1. CdHgSSe (space group P3m1), -1% biaxial strain in the (0001) plane: Stillinger-Weber (force field) lowest zone-center optical phonon frequency (negative if imaginary) 67.94 cm^-1
2. Nb6CN5 (space group C2/m, No. 12): PET-OMAD-S (machine-learned potential) lowest zone-center optical phonon frequency (negative if imaginary) 100.9 cm^-1
3. In3BN4 (space group P3m1, No. 156): GFN1-xTB (tight binding) lowest zone-center optical phonon frequency (negative if imaginary) -323.7 cm^-1
4. HgZn3S4 (space group P-4m2), +2.4% biaxial strain in the (001) plane, other dimensions held: CHGNet 0.3.0 (machine-learned potential) lowest zone-center optical phonon frequency (negative if imaginary) 31.72 cm^-1